First-principles data

Task: estimate the PBEsol (partly with r2SCAN force constants) + T-matrix and Boltzmann transport result for palladium at the silicon position (Pd$_\text{Si}$) in beta-SiC (defects of charge +2 at 1 × 10²⁰ cm⁻³, no scattering by free electrons or holes) (remark: the same calculation in r2SCAN missed its lab check on dopants that give free carriers; may not be converged in the phonon mesh; from a small supercell, whose images affect the defect strongly).
Answer: lattice thermal conductivity at 300 K with defect scattering from the mass difference only 203 W m-1 K-1

Task: estimate the HSE06 (partly with r2SCAN force constants) + T-matrix and Boltzmann transport result for hydrogen at the nitrogen position (H$_\text{N}$) in w-AlN (off-site H (H_i-vacancy-like), q = -1, spin moment 1 μ$_{B}$ per defect, n$_{def}$ = 1×10²⁰ cm⁻³, direction-averaged, carrier scattering not included) (remark: the same calculation in r2SCAN missed its lab check on dopants that give free carriers; the defect's scattering is probably a little low; leaves out scattering by the defect's spin or reorientation; the change in the bonds probably reaches beyond the atoms calculated; from a small supercell, whose images affect the defect strongly; rough, as a distortion around the defect is nearly unstable).
Answer: phonon thermal conductivity at 300 K with defect-induced force-constant changes but no mass difference 105 W m-1 K-1